Simulation summary

We ran r2SCAN+rVV10 on a surface Ir atom (bonded to 9 Ir, and to O of the adsorbate; level with the adsorbate-free surface's top heavy atom) beside intact adsorbed SO2 on clean Ir(111) surface (0.98 nm⁻² coverage) and found that its Ir-Ir bond length (min) is 2.64 Å, its longest Ir–Ir bond length is 2.80 Å and its d(Ir–O_ads) is 2.14 Å.